compound  system  method  remark  minimum H-Hf distance between adsorbate H and surface Hf [Å]  largest-magnitude change in Co-C bond length on adsorption (signed) [Å]  largest Δr(C–C) upon adsorption [Å]
CoCp2 adsorbed on aminated monoclinic HfO2(001), with 3.8 bridging NH2 and 3.8 bridging OH per nm²  coverage 0.95 per nm², intact  r2SCAN+rVV10  the surface is metastable, as it has a lower form  2.74  0.037  0.015